* monoclinic ordered Zr₀.₇₅Ti₀.₂₅O₂ [#6]: DFT-PBEsol (remark: doubtful: the cell and its end members may not have kept one structure) enthalpy of mixing ΔH_mix from the Pnma end members TiO₂ and ZrO₂ 24.28 meV atom⁻¹